Simulation summary

With LDA, we obtain for Mg-Ti co-doped wurtzite AlN with 12.5% Mg and 12.5% Ti on the cation sites (zero pressure, one Al36Mg6Ti6N48 SQS) a vL along c at constant D of 9.44 km/s. Calculations on wurtzite GaN doped with 16.7% Er on the cation sites (zero pressure, one Ga40Er8N48 SQS) with PBEsol (remark: not checked against measurements) yield a vL along c at constant D of 6.50 km/s. With PBEsol, we obtain for Ga-Lu co-doped wurtzite AlN with 8.33% Ga and 8.33% Lu on the cation sites (zero pressure, one Al40Ga4Lu4N48 SQS) a vL along c at constant D of 8.89 km/s. With LDA, we obtain for O-substituted wurtzite AlN (anion-site fraction 12.5%) with compensating cation vacancies (cation-site fraction 4.17%) (Al46N42O6 supercell, zero stress) a vL along c at constant D of 10.51 km/s. With r2SCAN, we obtain for Zn-W co-doped wurtzite AlN with 25% Zn and 8.33% W on the cation sites (zero pressure, one Al32Zn12W4N48 SQS) (remark: the gap is narrow, which makes responses unsure) a vL along c at constant D of 8.22 km/s. Calculations on Zn-Ge co-doped wurtzite AlN with 4.17% Zn and 4.17% Ge on the cation sites (zero pressure, one Al44Zn2Ge2N48 SQS) with r2SCAN+rVV10 yield a vL along c at constant D of 10.77 km/s. Calculations on Zn-Nb co-doped wurtzite GaN with 33.3% Zn and 16.7% Nb on the cation sites (zero pressure, one Ga24Zn16Nb8N48 SQS) with PBEsol (remark: not checked against measurements) yield a vL along c at constant D of 6.51 km/s. Calculations on Mg-Zr co-doped wurtzite GaN with 16.7% Mg and 16.7% Zr on the cation sites ((0001) film, -2% epitaxial strain, one Ga32Mg8Zr8N48 SQS supercell) with PBEsol (remark: not checked against measurements) yield a vL along c at constant D of 7.19 km/s. With HSE06, we obtain for wurtzite Ga0.75Sc0.25N doped with 4.17% Gd on the cation sites (zero pressure, one Ga34Sc12Gd2N48 SQS) (remark: not checked against measurements) a vL along c at constant D of 7.07 km/s. With LDA, we obtain for wurtzite AlN with As on 8.33% of the anion sites (stress-free, Al48N44As4 cell) a vL along c at constant D of 10.39 km/s. Calculations on wurtzite Al0.67Sc0.33N with Ga on 16.7% of the cation sites ((0001) film at +2% biaxial strain, one quasi-random Al24Sc16Ga8N48 cell) with r2SCAN (remark: not checked against measurements) yield a vL along c at constant D of 8.02 km/s. With r2SCAN, we obtain for wurtzite AlN doped with 16.7% In on the cation sites ((0001) film, +3% epitaxial strain, one Al40In8N48 SQS supercell) (remark: not checked against measurements) a vL along c at constant D of 9.01 km/s.